Simulation summary

Calculations on tetragonal Ag5Rh (P4/mmm, no. 123) with HSE06 yield a formation energy from the elements of 0.10 eV/atom.
With BEEF-vdW, we obtain for Cd3MgS2Te2 (R3m) a formation energy from the elements of -0.67 eV/atom.
With rVV10, we obtain for trigonal Ga2CrO4 (P-3m1, no. 164) a formation energy from the elements of -1.81 eV/atom.
Calculations on monoclinic Mg3Ge2CN6 (C2/m, no. 12) with LDA (remark: doubtful: it includes the strain energy of another functional's geometry) yield a formation energy from the elements of -0.45 eV/atom.
With LDA, we obtain for tetragonal AgAu6 (P4/mmm, no. 123) a formation energy from the elements of 0.06 eV/atom.
Calculations on monoclinic Bi2OSe2 (C2/m, no. 12) with PBEsol (remark: doubtful: it includes the strain energy of another functional's geometry) yield a formation energy from the elements of -0.63 eV/atom.
Calculations on orthorhombic TiLuNO2 (I212121, no. 24) with HSE06 yield a formation energy from the elements of -2.77 eV/atom.
With r²SCAN, we obtain for tetragonal Ca2OTe (P4/nmm, no. 129) a formation energy from the elements of -2.56 eV/atom.
With PET-OMAD-S (machine-learned potential), we obtain for tetragonal RuW (P4/nmm, no. 129) a formation energy from the elements of 0.12 eV/atom.
With LDA, we obtain for monoclinic Bi2Ba2O5 (P21/c, no. 14) a formation energy from the elements of -2.26 eV/atom.
With r2SCAN+rVV10, we obtain for orthorhombic NbTiCN (Pmma, no. 51) (remark: doubtful: it includes the strain energy of another functional's geometry) a formation energy from the elements of -1.23 eV/atom.
Calculations on LiSr2NSe (P4/mmm) with PBEsol yield a formation energy from the elements of -1.17 eV/atom.
With N12, we obtain for tetragonal SnMo3 (P4/mmm, no. 123) a formation energy from the elements of 0.19 eV/atom.
With r²SCAN, we obtain for hexagonal Hf2BSe (P63/mmc, no. 194) a formation energy from the elements of -1.19 eV/atom.
With MS2, we obtain for rhombohedral LaKTe2 (R3m, no. 160) (remark: doubtful: it includes the strain energy of another functional's geometry) a formation energy from the elements of -1.53 eV/atom.
Calculations on tetragonal SnCuPd2 (P4/mmm, no. 123) with LDA yield a formation energy from the elements of -0.35 eV/atom.